Calculated properties

When (100) cleavage through a layer of substitutional Si on Ge sites in germanium (Ge) (Fd-3m, #227) (Si areal density 1.55 nm⁻², i.e. 1 per 4 in-plane primitive cells, uncharged cell, interlayer spacing 1.42 Å at the cut) is calculated with r2SCAN+rVV10 on r2SCAN geometries (remark: not checked against measurements), the change in unrelaxed cleavage energy per Si atom with respect to the pristine crystal is 0.51 eV, the ideal cleavage strength (rigid separation, estimated at the opening where the r2SCAN stress peaks) is 25.3 GPa and the relative change in peak traction compared with the pure crystal, estimated at the r2SCAN peak opening is 3.9 %.